DFT results

When La_Ta in Heusler TaCo2Al (1 in 8) is calculated with DFT-PBEsol, the substitutional energy is 2.11 eV. We ran DFT (LDA) on Nb_Ti in TiRhZn (space group P-3m1) (1 in 12) (remark: doubtful: it includes the strain energy of another functional's geometry) and found that its substitutional energy is 1.05 eV. When Cd_Ti in delta′-dititanium nitride (1 in 20) is calculated with DFT-PBEsol, the substitutional energy is 3.67 eV. When I_Se (site 2 of 2) in Pt3Se4 (space group R-3m) (1 in 16) is calculated with vdW-DF3-opt1, the substitutional energy is 0.14 eV.